Crystal, Space group, Case, Theory, Lowest zone-center optical phonon frequency (negative if imaginary) [cm-1]
Cr4N, Cmmm, at 5 GPa, MACE-MPA-0 (machine-learned potential), 75.96
Ca1 La1 Pt4, "Immm, no. 71", -, DFT-PBEsol, 21.19